Calculated properties

Task: estimate the r2SCAN meta-GGA result for the asymmetric 21.8° grain boundary (1 -5 3)/(1 -17 5) (Σ21) in CsCl-type RuAl (remark: a lower structure may exist).
Answer: interface excess volume per area 0.34 Å, minimum Al-Al distance 2.43 Å, d_min(Al-Ru) 2.35 Å and minimum Ru-Ru distance 2.44 Å

Q: What does r2SCAN meta-GGA give for the asymmetric 52.2° grain boundary (3 -4 0)/(2 -11 10) (Σ75) in bcc Ta (remark: may depend on the cell's size)?
A: The interface excess volume per area is 0.16 Å and the minimum Ta-Ta distance is 2.59 Å.

Q: What does r2SCAN meta-GGA give for the asymmetric 44.4° grain boundary (1 -11 5)/(-1 -1 1) (Σ21) in CsCl-type IrAl?
A: The interface excess volume per area is 0.45 Å, the minimum Al-Al distance is 2.51 Å, the d_min(Al-Ir) is 2.33 Å and the minimum Ir-Ir distance is 2.67 Å.

Task: estimate the r2SCAN meta-GGA result for the asymmetric 71° grain boundary (1 0 1)/(-4 3 -5) in D022 Al3Ti.
Answer: interface excess volume per area 0.34 Å, minimum Al-Al distance 2.47 Å, d_min(Al-Ti) 2.57 Å and minimum Ti-Ti distance 2.82 Å